Calculated properties

We ran a mean-field microkinetic model on rev-vdW-DF2 (worse than guessing on published processes) on thermal Rh ALD on Rh(100) (Rh(COD)Cp/purge/O₃/purge/H₂/purge) (doses: 10 Pa for 2 s then 100 Pa for 10 s then 100 Pa for 10 s, with 5 s purges, cod: 1,5-cyclooctadiene) (remark: this model missed its lab check; the model has no sink for the precursor's carbon, so any that stays limits growth; saturation is unsure, as dense layers rebuild the surface; the precursor may go on decomposing, so the real window may end far lower; the film may be impure) and found that its minimum ALD-window substrate temperature (50–400 °C scanned) is 150 °C. When thermal ALD of Ru on Ru(10-11) from Ru(EtCp)2, then HCOOH (doses: 10 Pa for 2 s then 100 Pa for 10 s, with 5 s purges) is calculated with a mean-field microkinetic model on optB88-vdW//rev-vdW-DF2 (worse than guessing on published processes) (remark: this model missed its lab check; the model has no sink for the precursor's carbon, so any that stays limits growth; near this end, the cycles swing, perhaps falsely, and their mean is taken), the minimum ALD-window substrate temperature (50–400 °C scanned) is 350 °C. We ran a mean-field microkinetic model on rev-vdW-DF2 (worse than guessing on published processes) on thermal ALD of Cu on Cu(111) from Cu(hfac)2, then CH3CH2I, then H2 (doses: 10 Pa for 2 s then 100 Pa for 10 s then 100 Pa for 10 s, with 5 s purges, hfac: hexafluoroacetylacetonate) (remark: this model missed its lab check; the precursor already loosens a ligand as it lands; the model has no sink for the precursor's carbon, so any that stays limits growth; rests on which adsorbates are assumed to crowd each other; the precursor may go on decomposing, so the real window may end far lower; the window has gaps) and found that its minimum ALD-window substrate temperature (50–400 °C scanned) is 50 °C.